crystal  space group  case  theory  remark  result
A15 Nb₃Si  -  -  r2SCAN  -  highest phonon energy 35 meV
Mg₂CdSeS₂  Cmc2₁  conduction electrons  HSE06 + spin-orbit coupling  -  Seebeck coefficient at 600 K (doping 1e+18 per cm³) -399 μV/K; Seebeck coefficient at 600 K (doping 1e+19 per cm³) -209 μV/K; Seebeck coefficient at 600 K (doping 1e+20 per cm³) -68 μV/K
La₄N₂Te₂S  C2/m  -  HSE06 + spin-orbit coupling  -  undoped carriers of each sign (600 K) 2e+15 per cm³; undoped carriers of each sign (900 K) 1.4e+17 per cm³
Nd₃AgSiSe₇  P6₃  -  r²SCAN+rVV10  -  mean phonon frequency (Ag) 106 cm-1; mean phonon frequency (Nd) 102 cm-1; mean phonon frequency (Si) 366 cm-1; mean phonon frequency (Se) 146 cm-1
PbTe₂  Pa-3  -  r²SCAN+rVV10  -  highest phonon frequency 183 cm-1; mean phonon frequency 76 cm-1; Debye temperature of the mean phonon frequency 146 K; widest phonon gap 73 cm-1; zero point energy 14.1 meV/atom; isochoric specific heat at 298 K 0.159 J/(g K)
ZnIn₂Te₂S₂  P1  -  r²SCAN and r²SCAN+rVV10  signs depend on the cell's orientation  Pockels coefficient (r61) -0.47 pm/V; Pockels coefficient (r31) 0.37 pm/V; Pockels coefficient (r13) 0.30 pm/V; Pockels coefficient (r51) 0.19 pm/V; Pockels coefficient (r62) 0.15 pm/V; Pockels coefficient (r21) 0.04 pm/V
Ca(HSeO₃)₂·H₂O  P-1  -  r2SCAN  without LO-TO splitting  highest zone-center phonon 3472 cm-1
BaLaAuSe₂S  Cmcm  p-type carriers  r²SCAN + spin-orbit coupling  -  Seebeck coefficient at 300 K (doping 1e+18 per cm³) 448 μV/K; Seebeck coefficient at 300 K (doping 1e+19 per cm³) 257 μV/K; Seebeck coefficient at 300 K (doping 1e+20 per cm³) 110 μV/K; Seebeck coefficient at 300 K (doping 1e+21 per cm³) 60 μV/K
BaCaCrF₇  P2/c  at 300 K  r²SCAN+U  -  frequency below which heat is carried (50%) 45 cm-1; frequency below which heat is carried (90%) 209 cm-1
SrYCuS₃  Cmcm  -  r2SCAN  has imaginary modes  most imaginary phonon frequency -26 cm-1; highest phonon frequency 321 cm-1; highest longitudinal phonon frequency at gamma 321 cm-1
Ge5TeSe4  C2/m  -  HSE06 + spin-orbit coupling  -  undoped conductivity over relaxation time (best conducting, 300 K) 0.0033 ×10¹⁸ per Ω m s; undoped conductivity over relaxation time (best conducting, 600 K) 0.27 ×10¹⁸ per Ω m s; undoped conductivity over relaxation time (best conducting, 900 K) 1.7 ×10¹⁸ per Ω m s; undoped conductivity over relaxation time (second, 300 K) 0.0028 ×10¹⁸ per Ω m s; undoped conductivity over relaxation time (second, 600 K) 0.24 ×10¹⁸ per Ω m s; undoped conductivity over relaxation time (second, 900 K) 1.4 ×10¹⁸ per Ω m s
Sm₃MnAlS₇  P6₃  at 300 K  r2SCAN  -  frequency below which heat is carried (50%) 36 cm-1; frequency below which heat is carried (90%) 74 cm-1
Ba₄CaCu₂O₆(CO₃)  Amm2  -  r2SCAN  Its Cu is formally divalent, but has no moment here. Opposed spins weren't tried, and may lie lower and have a far wider gap, so this state and its values may be false  largest longitudinal e 0.17 C/m²; largest longitudinal d 0.8 pC/N; largest shear d 0.2 pC/N; size of hydrostatic d 2.0 pC/N; largest longitudinal g 5.6 mV m/N; largest thickness coupling k2 0.1 %
Ca₂CuF₆  Cmce  -  HSE06  -  electronic permittivity 2.21; refractive index 1.49; birefringence 0.018; reflectance below the gap 0.038; electronic polarisability 7.94 Å³ per formula unit
Ag₂AlSbS₄  P1  -  r2SCAN  signs depend on the cell's orientation  piezoelectric strain coefficient (d21) 21.3 pC/N; piezoelectric strain coefficient (d22) -24.7 pC/N; piezoelectric strain coefficient (d23) 1.1 pC/N; piezoelectric strain coefficient (d24) -13.3 pC/N; piezoelectric strain coefficient (d25) -15.5 pC/N; piezoelectric strain coefficient (d26) -29.1 pC/N
MgRuSbO₆  P4₂nm  at 600 K  r2SCAN  -  frequency below which heat is carried (50%) 80 cm-1; frequency below which heat is carried (90%) 193 cm-1